amorphous oxide of Ga and Zn in the atomic ratio 5:1, Ga atom (neighbours O at 1.83, 1.84, 1.85 and 1.88 Å; nearest metal Ga at 2.96 Å; 2.44 Å from the defect) at interstitial H (charge +1; as a hydroxyl; nearest metals Ga at 2.4 Å, Ga at 2.4 Å, Ga at 2.8 Å, Zn at 2.9 Å and Ga at 3.0 Å)
functional: HSE06 ΔSCF on r2SCAN geometries
remark: not checked against measurements; a learned potential made the glass; without the cell's charged background, about 0.2 eV higher per unit of positive charge
core-level Ga 2p binding-energy shift (relative to its element's mean in the defect-free film): 0.59 eV

Ga2O3 in the amorphous state, Ga atom (with a share of the trapped electrons; neighbours O at 1.91, 1.93 and 2.02 Å; nearest metal Ga at 2.40 Å; 1.63 Å from the defect) at an O vacancy holding one H (charge -1; as H on metal; the missing O was bonded to 3 Ga; nearest metals Ga at 1.6 Å, Ga at 1.9 Å, Ga at 2.1 Å, Ga at 3.2 Å and Ga at 3.4 Å)
functional: LAK ΔSCF on r2SCAN geometries
remark: not checked against measurements; a learned potential made the glass; metals trap two of the electrons; without the cell's charged background, about 0.2 eV higher per unit of positive charge
core-level Ga 2p binding-energy shift (relative to its element's mean in the defect-free film): -0.39 eV

amorphous oxide of In and Ga in the atomic ratio 1:2, Ga atom (neighbours O at 1.83, 1.96, 2.05 and 2.07 Å; H at 1.68 Å; nearest metal Ga at 2.94 Å; 1.68 Å from the defect) at an O vacancy holding two H (charge 0; as two H on metals; the missing O was bonded to 1 In and 2 Ga; nearest metals Ga at 2.0 Å, Ga at 2.2 Å, In at 2.3 Å, Ga at 2.8 Å and Ga at 3.5 Å)
functional: HSE06 ΔSCF on r2SCAN geometries
remark: not checked against measurements; a learned potential made the glass
core-level Ga 2p binding-energy shift (relative to its element's mean in the defect-free film): -0.06 eV